Computed values

According to DFT-r2SCAN, Sc7Cu2Se2 (Imm2) has a nearest-neighbour bond length d(Sc–Cu) of 2.61 Å and a nearest-neighbour bond length d(Sc–Se) of 2.77 Å. According to DFT-r2SCAN, Zr6FeAs2 (P-62m) has a nearest-neighbour bond length d(Zr–Fe) of 2.59 Å and a nearest-neighbour bond length d(Zr–As) of 2.87 Å. At the r2SCAN+rVV10 level, triclinic C7H10N6O8S (P-1, #2) shows a smallest carbon–carbon separation d_min of 1.37 Å and a nearest-neighbour bond length d(C–S) of 1.69 Å. According to DFT-r2SCAN, orthorhombic Ba2IrPdAl4 (Amm2, #38) has a nearest-neighbour bond length d(Ir–Al) of 2.53 Å, a nearest-neighbour bond length d(Pd–Al) of 2.58 Å, a nearest-neighbour bond length d(Ba–Ir) of 3.18 Å and a nearest-neighbour bond length d(Ba–Pd) of 3.22 Å.